We ran r2SCAN on Sc2ZnAl2 in P4/mbm, tetragonal and found that its ħω_p (intraband, unscreened) is 3.04 eV, its lowest of the three principal unscreened plasma energies is 2.90 eV, its lowest volume plasmon energy E_p is 13.89 eV, its localised surface plasmon Q factor (−ε_1/ε_2) for 633 nm light is 0.13, its solar energy absorption of an opaque layer is 42 % and its visible light transmission (VLT) through a 10 nm film is 23 %.
We ran r2SCAN on LaIr2GaSi in I4mm, tetragonal and found that its ħω_p (intraband, unscreened) is 4.38 eV, its lowest of the three principal unscreened plasma energies is 3.39 eV, its lowest volume plasmon energy E_p is 14.94 eV, its solar energy absorption of an opaque layer is 48 %, its visible light transmission (VLT) through a 10 nm film is 29 % and its hyperbolic spectral bandwidth Δ(ħω) is 0.00 eV.
When La2Pd4Sn3Ge in P-4m2 is calculated with r2SCAN, the ħω_p (intraband, unscreened) is 4.47 eV, the lowest of the three principal unscreened plasma energies is 2.99 eV, the lowest volume plasmon energy E_p is 12.47 eV, the localised surface plasmon Q factor (−ε_1/ε_2) for 633 nm light is 0.37, the solar energy absorption of an opaque layer is 41 % and the visible light transmission (VLT) through a 10 nm film is 39 %.
We ran r2SCAN on PtTl2 in I4/mcm and found that its ħω_p (intraband, unscreened) is 5.00 eV, its lowest of the three principal unscreened plasma energies is 4.25 eV, its lowest volume plasmon energy E_p is 11.18 eV, its localised surface plasmon Q factor (−ε_1/ε_2) for 633 nm light is 0.82, its solar energy absorption of an opaque layer is 30 % and its visible light transmission (VLT) through a 10 nm film is 26 %.
We ran r2SCAN on CaRh3Si7 in R-3c, rhombohedral and found that its ħω_p (intraband, unscreened) is 2.73 eV, its lowest of the three principal unscreened plasma energies is 2.32 eV, its lowest volume plasmon energy E_p is 19.03 eV, its solar energy absorption of an opaque layer is 52 %, its visible light transmission (VLT) through a 10 nm film is 27 % and its hyperbolic spectral bandwidth Δ(ħω) is 0.00 eV.
When Au2InTe4 in I41/amd, tetragonal is calculated with r²SCAN+rVV10, the ħω_p (intraband, unscreened) is 3.14 eV, the lowest of the three principal unscreened plasma energies is 1.26 eV, the lowest volume plasmon energy E_p is 0.88 eV, the extent of the optically clear region above the plasmon energy is 0.00 eV, the solar energy absorption of an opaque layer is 56 % and the visible light transmission (VLT) through a 10 nm film is 29 %.
We ran r2SCAN on Cu2IrS4 in Imma, orthorhombic and found that its ħω_p (intraband, unscreened) is 2.15 eV, its lowest of the three principal unscreened plasma energies is 1.83 eV, its lowest volume plasmon energy E_p is 21.13 eV, its solar energy absorption of an opaque layer is 57 %, its visible light transmission (VLT) through a 10 nm film is 49 % and its hyperbolic spectral bandwidth Δ(ħω) is 0.00 eV.
When YScHf2As4 in P2/m is calculated with r2SCAN, the ħω_p (intraband, unscreened) is 4.89 eV, the lowest of the three principal unscreened plasma energies is 4.65 eV, the lowest volume plasmon energy E_p is 18.24 eV, the solar energy absorption of an opaque layer is 54 %, the visible light transmission (VLT) through a 10 nm film is 42 % and the hyperbolic spectral bandwidth Δ(ħω) is 0.00 eV.
When LaCo4Cu in P-6m2, hexagonal is calculated with r2SCAN, the ħω_p (intraband, unscreened) is 4.05 eV, the lowest of the three principal unscreened plasma energies is 3.52 eV, the lowest volume plasmon energy E_p is 10.81 eV, the localised surface plasmon Q factor (−ε_1/ε_2) for 633 nm light is 0.25, the solar energy absorption of an opaque layer is 38 % and the visible light transmission (VLT) through a 10 nm film is 23 %.
We ran r2SCAN on LaIrSb in Pnma and found that its ħω_p (intraband, unscreened) is 3.12 eV, its lowest of the three principal unscreened plasma energies is 2.53 eV, its lowest volume plasmon energy E_p is 14.80 eV, its solar energy absorption of an opaque layer is 52 %, its visible light transmission (VLT) through a 10 nm film is 35 % and its hyperbolic spectral bandwidth Δ(ħω) is 0.00 eV.
When LaMgGa2 in Pnma, orthorhombic is calculated with r2SCAN, the ħω_p (intraband, unscreened) is 3.35 eV, the lowest of the three principal unscreened plasma energies is 2.46 eV, the lowest volume plasmon energy E_p is 12.39 eV, the solar energy absorption of an opaque layer is 47 %, the visible light transmission (VLT) through a 10 nm film is 23 % and the hyperbolic spectral bandwidth Δ(ħω) is 0.00 eV.
We ran r2SCAN on Ba2Ir2InSn3 in Cm, monoclinic and found that its ħω_p (intraband, unscreened) is 3.57 eV, its lowest of the three principal unscreened plasma energies is 2.78 eV, its lowest volume plasmon energy E_p is 11.84 eV, its localised surface plasmon Q factor (−ε_1/ε_2) for 633 nm light is 0.09, its solar energy absorption of an opaque layer is 49 % and its visible light transmission (VLT) through a 10 nm film is 38 %.